Simulation summary

| formula | symmetry | functional | result | measured |
|---|---|---|---|---|
| WFe3Li2O8 | C2 | r2SCAN+U | density 5.31 g/cm3; energy relative to competing phases 85 meV atom⁻¹ | - |
| cubic SrTiO3 | Pm-3m | DFT (r2SCAN) | density 5.11 g/cm3; energy relative to competing phases -46 meV atom⁻¹; E_coh per atom 6.45 eV per atom | density 5.1 g/cm³ (synthetic, specific gravity) |
| BaCu2SnSe4 | P3121 | DFT (r2SCAN) | density 5.45 g/cm3; energy relative to competing phases 6 meV atom⁻¹; E_coh per atom 3.77 eV per atom | BaCu2SnSe4 (orthorhombic, Ama2): density 5.555 g/cm³ (calculated from X-ray cell) |
| GaMg2SbN4 | Pc | r2SCAN+rVV10 | density 4.80 g/cm3; energy relative to competing phases 7 meV atom⁻¹; E_coh per atom 4.21 eV per atom | - |
| 1T'-TaTe2 | - | r2SCAN+D4 | density 8.92 g/cm3; energy relative to competing phases -41 meV atom⁻¹; total DOS at the Fermi energy 0.35 per eV per atom | density 9.4 g/cm³ (monoclinic, 298 K) |
| GaPd2Pr | Pnma | DFT (r2SCAN) | density 9.05 g/cm3; energy relative to competing phases -19 meV atom⁻¹; total DOS at the Fermi energy 0.46 per eV per atom | - |
| ordered In0.125Ga0.875N | Cm | r2SCAN+rVV10 | density 6.30 g/cm3; energy relative to competing phases 29 meV atom⁻¹; E_coh per atom 4.50 eV per atom | - |
| Cu2MgSnTe4 | I-4 | r2SCAN+rVV10 | density 5.50 g/cm3; energy relative to competing phases 30 meV atom⁻¹; E_coh per atom 3.30 eV per atom | - |
| Hg2CuSe3 | Imm2 | DFT (r2SCAN) | density 7.49 g/cm3; energy relative to competing phases 32 meV atom⁻¹; total DOS at the Fermi energy 0.50 per eV per atom | - |
| AlTi3C | P4/mbm | DFT (r2SCAN) | density 4.19 g/cm3; energy relative to competing phases -10 meV atom⁻¹; E_coh per atom 5.72 eV per atom; total DOS at the Fermi energy 0.54 per eV per atom | - |
| Ni3Co7 | Amm2 | DFT (r2SCAN) | density 9.15 g/cm3; energy relative to competing phases 22 meV atom⁻¹; E_coh per atom 4.70 eV per atom; total DOS at the Fermi energy 0.74 per eV per atom | - |
| Os3CoNd2 | R-3m | DFT (r2SCAN) | density 13.91 g/cm3; energy relative to competing phases 2 meV atom⁻¹; total DOS at the Fermi energy 0.73 per eV per atom | - |
| Cr3Te2S2 | C2/m | DFT (r2SCAN) | density 5.23 g/cm3; energy relative to competing phases 14 meV atom⁻¹; E_coh per atom 3.71 eV per atom; total DOS at the Fermi energy 0.31 per eV per atom | - |
| Au3Pt | P4/mmm | DFT (r2SCAN) | density 19.30 g/cm3; energy relative to competing phases 23 meV atom⁻¹; E_coh per atom 3.96 eV per atom; total DOS at the Fermi energy 0.38 per eV per atom | - |
| Y4BS3 | Cmmm | DFT (r2SCAN) | density 4.58 g/cm3; energy relative to competing phases 9 meV atom⁻¹; E_coh per atom 5.82 eV per atom; total DOS at the Fermi energy 0.25 per eV per atom | - |
| Sc3CaAsSe3 | Pm-3m | DFT (r2SCAN) | density 4.69 g/cm3; energy relative to competing phases 70 meV atom⁻¹; E_coh per atom 4.93 eV per atom; total DOS at the Fermi energy 0.42 per eV per atom | - |
| AlTi8 | Cmcm | DFT (r2SCAN) | density 4.45 g/cm3; energy relative to competing phases 24 meV atom⁻¹; E_coh per atom 4.67 eV per atom; total DOS at the Fermi energy 0.83 per eV per atom | - |
| BiNi2O4 | Fd-3m | DFT (r2SCAN) | density 7.76 g/cm3; energy relative to competing phases 87 meV atom⁻¹; E_coh per atom 4.38 eV per atom; total DOS at the Fermi energy 0.31 per eV per atom | - |
| Ba3TaP3O | Pnma | r2SCAN+rVV10 | density 4.85 g/cm3; energy relative to competing phases -49 meV atom⁻¹; E_coh per atom 5.27 eV per atom | - |
| ZnPtO3 | R-3 | r2SCAN+rVV10 | density 9.55 g/cm3; energy relative to competing phases 37 meV atom⁻¹; E_coh per atom 4.32 eV per atom | - |
| ordered Ge0.125Si0.875 | P-43m | DFT (r2SCAN) | density 2.73 g/cm3; energy relative to competing phases 4 meV atom⁻¹; E_coh per atom 4.57 eV per atom | - |
| CuAg2AsS4 | I-4 | r2SCAN+rVV10 | density 4.85 g/cm3; energy relative to competing phases 22 meV atom⁻¹; E_coh per atom 3.40 eV per atom | - |
| Cu2CaO2 | P4_12_12 | DFT (r2SCAN) | density 4.73 g/cm3; energy relative to competing phases 64 meV atom⁻¹; E_coh per atom 4.66 eV per atom | - |
| Ca2Ge | Pnma | DFT (r2SCAN) | density 3.04 g/cm3; energy relative to competing phases -74 meV atom⁻¹; E_coh per atom 3.41 eV per atom | - |
| B2 TiZn | Pm-3m | DFT (r2SCAN) | density 6.18 g/cm3; energy relative to competing phases 33 meV atom⁻¹; E_coh per atom 3.31 eV per atom; total DOS at the Fermi energy 0.23 per eV per atom | - |
| InHgCu4 | F-43m | DFT (r2SCAN) | density 10.77 g/cm3; energy relative to competing phases 74 meV atom⁻¹; E_coh per atom 3.02 eV per atom; total DOS at the Fermi energy 0.38 per eV per atom | - |
| GaCdPS | Pca2_1 | DFT (r2SCAN) | density 4.51 g/cm3; energy relative to competing phases 29 meV atom⁻¹; E_coh per atom 3.20 eV per atom | - |
| CaTiB2O6 | R-3 | DFT (r2SCAN) | density 3.27 g/cm3; energy relative to competing phases 7 meV atom⁻¹; E_coh per atom 6.66 eV per atom | - |
| β-Li3PO4 | - | DFT (r2SCAN) | density 2.51 g/cm3; energy relative to competing phases -151 meV atom⁻¹; E_coh per atom 5.02 eV per atom | density 2.46 g/cm³ (lithiophosphate, measured specific gravity) |
| MgCsPO4 | Pnma | DFT (r2SCAN) | density 3.49 g/cm3; energy relative to competing phases -50 meV atom⁻¹; E_coh per atom 5.18 eV per atom | - |
| GaLiTeS | I2_12_12_1 | DFT (r2SCAN) | density 4.01 g/cm3; energy relative to competing phases 36 meV atom⁻¹; E_coh per atom 3.34 eV per atom | - |
| CdPt2Mg4 | R-3m | DFT (r2SCAN) | density 7.73 g/cm3; energy relative to competing phases -5 meV atom⁻¹; E_coh per atom 3.39 eV per atom; total DOS at the Fermi energy 0.34 per eV per atom | - |